Computed values

crystal	space group	system	functional	remark	result
Cu2GeLi	Fm-3m	-	r²SCAN+SOC	not checked against measurements	Fermi surface area summed over both spins 32.8 Å⁻²; mean Fermi velocity 11.3 ×10⁵ m/s; density of states at the Fermi level 0.226 states/(eV atom)
low quartz (O2Si)	-	point defect Os_Si, net spin moment: 2 μB for charge -2, 3 μB for charge -3	r²SCAN	a lower electronic state was found; an unsure charge correction; such barriers missed their lab check, and real ones can be far lower	classical capture barrier from the configuration-coordinate curves (electron capture at charge -2) 0.27 eV; Marcus capture barrier (electron capture at charge -2) 0.25 eV
the reaction HN(CH3)2* → N(CH3)2* + H* on Rh(111)	-	-	harmonic transition-state theory on r²SCAN+rVV10//rev-vdW-DF2	the same calculation in rev-vdW-DF2 missed its lab check on barriers; the slab's lower magnetic state isn't used	log10 of the forward rate constant in s⁻¹ (200 °C) 2.5; log10 of the forward rate constant in s⁻¹ (300 °C) 4.4; log10 of the forward rate constant in s⁻¹ (400 °C) 5.8; log10 of the backward rate constant in s⁻¹ (300 °C, per site at unit coverages) 3.6; log10 of the reaction probability per collision from the gas (300 °C) -0.1
reaction Ru(C2H5)Cp(CO)2* → Ru(cyclo[CCHCHCHCH])(C2H5)(CO)2* + H* on Ru(0001) precovered with 1.3 (Cp) per nm²	-	A = 1.59 nm²	RPBE//rev-vdW-DF2	-	activation barrier from the adsorbed reactant 0.47 eV; energy of the transition state relative to the gas-phase reactant 0.26 eV; energy of the transition state less that on the clean surface, both relative to the gas 0.12 eV
the gas-phase reaction WF4Cl2 → WF4Cl + Cl	-	-	ωB97M(2)//PBE0-D3(BJ)	-	bond dissociation enthalpy at 298 K 285.4 kJ/mol
initially unpassivated TiN(100) with oxygen adsorbed to an areal density of 5.6 atoms/nm²	-	cell area 0.71 nm²	r²SCAN+rVV10	a rebuilt layer, which a real surface needn't reach	mean Bader charge (added O bonded to 2 Ti) -1.13 e; mean O-Ti bond length (added O bonded to 2 Ti) 1.811 Å
AlPt	P213	hop of a host Pt atom into an adjacent Pt vacancy, d = 3.02 Å, Δ(x, y, z) = (0.19, -0.31, 0.5) in fractional coordinates	LAK + a wind-force scattering model	the same calculation in r2SCAN missed its lab check; its sign is often wrong in transition metals	electron-wind coefficient K, the wind's effective charge times the resistivity (negative if pushed along the electron flow) (current along the jump) -457 μΩ cm
the fifth transition state in the aqueous oxidation of the Si-H bond of SiHF2-H by HO2⁻	-	3 further explicit waters, etchant at 1 mol/L, multistep oxidation; at this point: H-O forms, Si-H breaks, O-O breaks and H transfer	B3LYP-D4/C-PCM	-	Si-H distance (bond to the leaving group) 1.614 Å; magnitude of the imaginary frequency 720 cm-1
dissociation of adsorbed CH3CC into CH2CC* and H* on Al-terminated θ-CuAl2(001)	-	-	harmonic transition-state theory on rev-vdW-DF2	this method missed its lab check on barriers; the surface itself rearranges	log10 of the forward rate constant in s⁻¹ (200 °C) 2.7; log10 of the forward rate constant in s⁻¹ (300 °C) 4.6; log10 of the forward rate constant in s⁻¹ (400 °C) 5.9; log10 of the backward rate constant in s⁻¹ (300 °C, per site at unit coverages) 4.4
Mo(110)/VSi2(0001) contact (bcc Mo, C40 VSi2)	-	sequence from the lowest layer up, 10:4 near-coincidence of surface cells, strains within 0.8%, 4° rotation between one crystal's close-packed rows and the next's	PBEsol + Landauer transport	the same calculation in r2SCAN missed its lab check on sharp joins of pure metals; an idealized interface	specific resistance 2.33 fΩ m²; mean electron reflection probability (incident from the lower Mo) 78.5 %; mean electron reflection probability (incident from the upper VSi2) 41.9 %; Landauer conductance per area 0.2582 ×10¹⁵ S/m²
C	Fd-3m	B on C's site, neutral, 1 unpaired electron	HSE06 (partly with r²SCAN force constants) + T-matrix and Boltzmann transport	the same calculation in r2SCAN missed its lab check; leaves out scattering by the defect's spin or reorientation; the change in the bonds probably reaches beyond the atoms calculated; rough, as its electronic state depends on the k-points; the force constants are rough	threshold defect concentration (lowering the lattice thermal conductivity at 300 K by 10%) 8.2e+18 cm⁻³; threshold defect concentration (lowering the lattice thermal conductivity at 300 K by 50%) 1.2e+20 cm⁻³
NTa	P-6m2	brittle cleavage parallel to the (10-10) crystallographic plane, WC prototype, cleavage through the 1.70 Å interlayer gap, complementary N and Ta terminations	RPBE on rescaled r²SCAN geometries	not checked against measurements	relaxed work of separation (both faces together, in the 1×1 cell) 2.94 J/m²; rigid work of separation (both faces together, unrelaxed) 5.71 J/m²; peak traction (in rigid separation, estimated at r2SCAN's peak opening) 55.2 GPa
(001)-oriented SrTiO3/BaZrO3 perovskite superlattice	-	alternating layers 3 and 1 cation planes thick, mechanically free	GGA-PBEsol	not checked against measurements	energy relative to 0.75 perovskite SrTiO3 + 0.25 perovskite BaZrO3 96.3 meV per formula unit
aqueous species Al(C2H3O2)2(H2O)4⁺	-	octahedral, singlet, ligand bound by 2 carboxyl O; ligand, in any protonation state: acetate	ωB97M-V/SMD//B3LYP-D4 with no outer waters	-	Wiberg bond order from Al to the ligand's carboxyl O 0.45; lowest Wiberg bond order from Al to water 0.34; highest Wiberg bond order from Al to water 0.36
gas-phase dissociative ionization e⁻ + Mo(NtBu)(NMe2)2 → Mo(NMe2)2⁺ + NtBu + 2 e⁻	-	-	r²SCAN-D4//ωB97X-D3(BJ)	not checked against measurements; a ground state's spin is unsure	thermochemical threshold energy at 0 K 10.13 eV
otherwise H-terminated Ge(001)-(2×1)	-	reaction SiH2Cl2(g) → SiH2Cl* + Cl* (dissociative adsorption; SiH2Cl goes to the Ge atom and Cl to the Si atom) at the two atoms of one dimer (bare Ge and bare Si), surface supercell of 2.56 nm²	r²SCAN+rVV10	this method missed its lab check on barriers; a barrierless path may exist	activation barrier (from the adsorbed state) 0.10 eV; transition-state energy (relative to the separated reactants) -0.28 eV; reverse barrier 1.74 eV; overall barrier (largest rise from any state to a later one) 0.10 eV
vitreous Al3O3N	-	reaction Al-N + H2O → Al-OH + H-N of one molecule with one Al-N bond, at one 1.78 Å bond picked as typical, with the attacked Al bonded to 2 O and 2 N, and the leaving N to 4 Al at angles of 94°, 110° and 116° to the bond, with the molecule beside it, before it reacts	r²SCAN+rVV10	a learned potential made the glass; other bonds change too	distance from the attacked Al to the leaving N 1.81 Å; distance from the attacked Al to the molecule's O 2.17 Å; distance from the molecule's O to the transferred H 1.03 Å; distance from the leaving N to the transferred H 2.57 Å
wurtzite AlN	-	point defect Gd_Al, with 1 × 10²⁰ cm⁻³ of charge-neutral defects	r²SCAN + T-matrix and Boltzmann transport	this method missed its lab check	mean phonon-defect scattering rate from the force-constant change alone (2 THz) 0.84 ns⁻¹; mean phonon-defect scattering rate from the force-constant change alone (3 THz) 5.6 ns⁻¹; mean phonon-defect scattering rate from the force-constant change alone (4 THz) 29 ns⁻¹; mean phonon-defect scattering rate from the force-constant change alone (6 THz) 210 ns⁻¹; mean phonon-defect scattering rate from the force-constant change alone (8 THz) 93 ns⁻¹; mean phonon-defect scattering rate from the force-constant change alone (12 THz) 31 ns⁻¹
Mo(110) with 8.0 F per nm² on its terrace	-	etch step *MoF3 + *F → MoF4(g) (the Mo is an adatom, and takes F from the terrace), 1.12 nm² cell	r²SCAN+rVV10	not checked against measurements; the open-shell product is less sure	overall barrier (largest rise from any state to a later one, desorption included) 4.07 eV
gas-phase reaction Co(MeCp)(cod) + H2 → CoH(cod) + MeCpH	-	cod: 1,5-cyclooctadiene	ωB97M-V//PBE0-D3(BJ)	not checked against measurements; spin-contaminated; the products need a change of spin; oxidative addition wasn't searched	activation enthalpy at 298 K (one step, from separated reactants) 229.7 kJ/mol; Gibbs energy of activation at 298 K and 1 bar (one step, from separated reactants) 259 kJ/mol; Gibbs energy of activation at 500 K and 1 bar (one step, from separated reactants) 281 kJ/mol; Gibbs energy of activation at 700 K and 1 bar (one step, from separated reactants) 304 kJ/mol
the reaction AlHBr2* → AlHBr* + Br* on Al/Sc-terminated Al3Sc(111)	-	-	optB88-vdW//rev-vdW-DF2	the same calculation in rev-vdW-DF2 missed its lab check; the saddle has no imaginary mode on a rigid slab; the saddle is mainly another motion than the bond's breaking	activation barrier from the adsorbed reactant 0.08 eV; energy of the transition state relative to the gas-phase reactant -1.85 eV
gaseous Ta(NEt)I3	-	name: (ethylimido)triiodotantalum	ωB97M-V//ωB97X-D3(BJ)	-	Ta 5d share of the extra electron's orbital in the relaxed anion 69 %; I 5p share of the extra electron's orbital in the relaxed anion 22 %; share of the extra electron's orbital in the relaxed anion that lies outside the free atoms' occupied shells 6 %; root-mean-square radius of the extra electron's orbital in the relaxed anion 1.9 Å
rock-salt TiN(001) / L12 Al3Sc(111) junction	-	listed bottom to top, 10:3 surface-cell match, strain ≤ 1.8%, close-packed rows parallel	r²SCAN	this method missed its lab check; an idealized interface	work of adhesion (between the lower TiN and the upper Al3Sc) 1.27 J/m²
Cu/Cu(111), single adatom at an A-type step with alternating Cu and Al edge atoms	-	-	transition-state theory on PBEsol with r²SCAN+rVV10's prefactor	the same calculation in r2SCAN+rVV10 missed its lab check on barriers; the added element's arrangement is assumed; only a scale, as the barrier is under 3 kT	rate per path of hopping on the terrace (25 °C) 2.2e+11 s⁻¹; rate per path of hopping on the terrace (100 °C) 3.5e+11 s⁻¹; rate per path of hopping on the terrace (250 °C) 5.7e+11 s⁻¹; rate per path of hopping on the terrace (400 °C) 7.6e+11 s⁻¹